At the PBEsol level, alpha-ThSi2-type LaGe2 in #141 (compare: elements) shows a V_0 (PBEsol) of 23.28 Å3/atom and a PBEsol formation energy of -0.735 eV atom⁻¹.